HfTi2Te4Se2 [C2/c, No. 15]; HSE06+D3(BJ) (remark: doubtful: it includes the strain energy of another functional's geometry); mixing enthalpy with respect to P-31c HfTi2Se6 and P-31c HfTi2Te6: 11.34 meV/atom